{"compound": "H in place of one Pd atom in the top plane of the Pd(100) surface", "system": "H sits at the side of the vacancy, whose formation is included", "method": "BEEF-vdW on rescaled rev-vdW-DF2 geometries", "remark": "the same calculation in rev-vdW-DF2 missed its lab check on pure metals", "E_subst(H_Pd) relative to ½ H2(g) and Pd(s) [eV]": 0.33, "solute segregation energy (zero at the corresponding site 3.9 Å deep, negative where this site is more stable) [eV]": -0.70}
{"compound": "H in place of one Al atom 4.2 Å below the Al/Ru-terminated RuAl(110) surface", "system": "H sits at the side of the vacancy, whose formation is included", "method": "RPBE on rescaled rev-vdW-DF2 geometries", "remark": "the same calculation in rev-vdW-DF2 missed its lab check on pure metals", "E_subst(H_Al) relative to ½ H2(g) and Al(s) [eV]": 3.90}